{"compound": "BaScP2O8", "space_group": "P-3m1", "method": "MACE-MPA-0 (machine-learned potential)", "volume [Å³ per atom]": 15.7}
{"compound": "hexagonal Ga4 Se3 Te1", "space_group": "P63mc, #186", "system": "+1% uniaxial strain along [1-100]", "method": "rev-vdW-DF2", "volume [Å³ per atom]": 26.5}
{"compound": "orthorhombic Pb5 Sn2 Te7", "space_group": "Immm, #71", "method": "DFT (LDA)", "remark": "doubtful", "mean electron mass [electron masses]": 0.12}
{"compound": "orthorhombic Fe1 Mn1 Zn4", "space_group": "Immm, #71", "method": "DFT-PBEsol", "lattice constant a [Å]": 4.119, "lattice constant b [Å]": 5.242, "lattice constant c [Å]": 7.175, "density [g/cm³]": 7.981, "mean distance to the nearest neighbour [Å]": 2.464, "shortest distance from Zn to its first shell of neighbours [Å]": 2.385}